{"compound": "monoclinic Au3Sb2", "space_group": "P21/c, monoclinic", "system": "neutral Sb vacancy (VSb), 30-atom host supercell, Sb-rich regime", "method": "r2SCAN", "remark": "doubtful: it includes the strain energy of another functional's geometry", "formation energy [eV]": 1.04}
{"compound": "tetragonal Ni9Sn2Sb", "space_group": "I4/mmm, tetragonal", "system": "neutral Ni vacancy (VNi) (site 2 of 4), relative to the pure elements, supercell of 48 atoms", "method": "PBEsol", "formation energy [eV]": 0.70}
{"compound": "triclinic Y6Ge2SbSe3", "space_group": "P-1, triclinic", "system": "neutral Ge vacancy (VGe), relative to the pure elements, supercell of 36 atoms", "method": "rMS-RPBEl", "remark": "doubtful: it includes the strain energy of another functional's geometry", "formation energy [eV]": 2.59}
{"compound": "orthorhombic Ta2O5 (tantalum(V) oxide)", "space_group": "Pbam, orthorhombic", "system": "neutral O vacancy (VO) (site 1 of 3), 28-atom host supercell, O-rich regime", "method": "SevenNet-l3i5 (machine-learned potential)", "formation energy [eV]": 6.05}
{"compound": "monoclinic SnGe2Si9", "space_group": "Cm, monoclinic", "system": "neutral F at an interstitial site (F_i), relative to the pure elements, supercell of 36 atoms", "method": "SevenNet-l3i5 (machine-learned potential)", "formation energy [eV]": -1.65}
{"compound": "tetragonal Ba2AgZn4Ge3", "space_group": "P-4m2, tetragonal", "system": "neutral Zn vacancy (VZn) (site 1 of 3), relative to the pure elements, supercell of 40 atoms", "method": "r2SCAN", "formation energy [eV]": 0.97}
{"compound": "tetragonal Au2Ag2SnBi", "space_group": "I4mm, tetragonal", "system": "neutral antisite Sn on the Bi sublattice (SnBi), relative to the pure elements, supercell of 30 atoms", "method": "MACE-MPA-0 (machine-learned potential)", "formation energy [eV]": -0.19}
{"compound": "orthorhombic Sc14HfTi", "space_group": "Amm2, orthorhombic", "system": "neutral C at an interstitial site (C_i), relative to the pure elements, supercell of 32 atoms", "method": "PBEsol", "formation energy [eV]": -1.21}